Formula  Space group  System  Theory  Remark  Result
dissociation of gaseous Ru(CO)2(N2) into Ru(CO)(N2) and CO  -  -  r2SCAN-D4//ωB97X-D3(BJ)  not checked against measurements  0 K bond dissociation energy 1.98 eV
monoclinic (P21/c) ZrO2 with Sc on 3.12% of the cation sites and F on 1.56% of the anion sites  -  stress-free, one quasi-random Zr31ScO63F cell  r2SCAN+rVV10  -  mean Sc charge state from Bader partitioning, positive for electron loss 2.14 e; mean Zr charge state from Bader partitioning, positive for electron loss 2.68 e; mean O charge state from Bader partitioning, positive for electron loss -1.34 e; mean F charge state from Bader partitioning, positive for electron loss -0.81 e
hydroxylated alpha-Al2O3 (0001) surface with 15.3 bridging OH groups per square nanometre  -  reaction O-H* + B2H6 → O-B2H5* + H2 (first ligand exchange), 1.37 nm² cell  ωB97M-V//r2SCAN+rVV10  not checked against measurements; other bonds change too  reaction energy from separated reactants to separated products 1.06 eV; reaction energy from separated reactants to adsorbed products, before desorption 0.92 eV; E_des (product) 0.14 eV
β-Si3N4(0001) with 6.0 OH/nm² and 6.0 NH/nm²  -  reaction N-H* + Hf(OiPr)4 → N-Hf(OiPr)3* + iPrOH (Hf(OiPr)4 = tetraisopropoxohafnium), 1.50 nm² cell  HSE06-D3(BJ)//r2SCAN+rVV10  r2SCAN+rVV10 missed its lab check on barriers; a lower path may exist; the slab has a lower form  activation energy E_a referenced to the adsorbed state 1.14 eV; transition-state level, with the zero of energy at the separated reactants -0.52 eV
Ta  Im-3m  free-standing 1.32 nm diameter [100] nanowire, 25 atoms per repeat  PBEsol on rescaled r2SCAN geometries  not checked against measurements  formation energy per atom relative to the parent bulk crystal at 0 K 0.943 eV atom⁻¹; excess energy per unit nominal surface area at 0 K 2.80 J/m^2
layered hexagonal GaN (layers constrained to be planar) co-doped with 8.33% Be on the cation sublattice and 8.33% O on the anion sublattice  -  stress-free, one quasi-random Ga44Be4N44O4 cell  r2SCAN+rVV10  -  ECN of O 2.4; d_mean(O), bond length 1.793 angstrom
amorphous InGaZnO4 (cooled at 3 K/ps)  -  O atom (bonded to 1 In, 1 Ga and 1 Zn; 2.60 Å from the defect) at an O vacancy holding two H (charge +2; as one H on metal and a hydroxyl; the missing O was bonded to 3 Ga; nearest metals Ga at 1.6 Å, Ga at 2.1 Å, Ga at 2.7 Å, Ga at 2.9 Å and In at 3.4 Å)  LAK on r2SCAN geometries  such values missed their lab check; a learned potential made the glass; includes a lasting rearrangement of the glass  electric quadrupole coupling constant C_Q of the O-17 nucleus 5.80 MHz
erbium-doped HfO2 in the polar Pca2_1 phase, Er on 12.5% of cation sites with compensating V_O on 3.12% of O sites  -  stress-free, one quasi-random Hf28Er4O62 cell, uniform polarization reversal with oxygen crossing the cation planes, through Pbcm  HSE06 on r2SCAN+rVV10 geometries  not checked against measurements  ferroelectric switching barrier 204.4 meV per formula unit
the reaction CH3OH* → CH3O* + H* on Ru(10-11)  -  -  rev-vdW-DF2  -  d(O–H) at the transition state for the bond being cleaved 1.27 angstrom; imaginary frequency of the transition state (magnitude, rigid slab) 1305 1/cm; q_ads(TS), net Bader charge -0.25 e; ZPE(TS) − ZPE(reactant state) -0.21 eV
subsurface interstitial H under the Al-terminated θ-CuAl2(001) surface  -  the most weakly bound atom of an adsorbed layer of 9.6 H atoms/nm² (7 per cell), with the others left on the surface, most stable site up to 2.15 Å deep  rev-vdW-DF2  this method missed its lab check on pure metals  energy relative to adsorbed H 0.27 eV
the gas-phase dissociative ionization e⁻ + GeCl3(NEtMe) → GeCl2(NEtMe)⁺ + Cl + 2 e⁻  -  -  PBE0-D3(BJ)//ωB97X-D3(BJ)  not checked against measurements  thermochemical threshold at 0 K 11.02 eV
organosilicate glass (SiCOH) with CH3/Si = 1/3 (Si30C10O55H30 model)  -  one Ne atom, at one cell's lowest site, centred 2.94 Å from the nearest atom of the undisturbed glass, closest contact Ne to H 2.95 Å, at rest  r2SCAN+rVV10  the glass is a bond-switching model  q_Bader(Ne) -0.01 e; maximum displacement magnitude among the glass matrix atoms 0.07 angstrom; glass strain energy 0.00 eV